Simulation summary

Crystal  Space group  Method  Remark  Mixing enthalpy with respect to P4/mmm Ti4NiPd and P4/mmm Ti4NiAg [meV atom⁻¹]
Ag1 Ni2 Pd1 Ti8  I4/mmm  optB86b-vdW  doubtful: it includes the strain energy of another functional's geometry  8.250